uranyl difluoride in R-3m, rhombohedral, two-dimensional (2D) nanosheet, 2 layers; rVV10; electron affinity (EA) 6.78 eV
TiVMo2N4 in P-6m2; PET-OMat-S (machine-learned potential); bulk modulus B0 328 GPa
ErPdAsP in P4/nmm; HSE06; magnetic moment per atom 0.80 μB per atom
Ta-Co-Ag compound Ta4Co7Ag in R-3m, rhombohedral, neutral Ta-site vacancy (V_Ta) (next to 3 Ag, 9 Co and 4 Ta), 36-atom cell, from the pure elements; SevenNet-l3i5 (machine-learned potential); formation enthalpy 1.74 eV
Ru-Al compound RuAl2 in Fddd, orthorhombic, Tl-on-Al substitution (Tl_Al), 25% Tl; rev-vdW-DF2; theoretical highest occupied to lowest unoccupied eigenvalue gap 0.000 eV
Mo-Al compound MoAl5 in C2/c, monoclinic; SOGGA11; D(E) averaged from about 0.4 eV below to about 0.4 eV above EF 0.263 states/eV per atom
Rh-Co compound RhCo8 in I4/mmm, tetragonal, (100)-oriented surface, 14.9 Å film; HSE06; magnetic moment per atom 1.83 μB per atom
Ba5SSe4 in Immm; r2SCAN; theoretical largest energy gap near the Fermi level 2.401 eV; theoretical highest occupied to lowest unoccupied eigenvalue gap 2.401 eV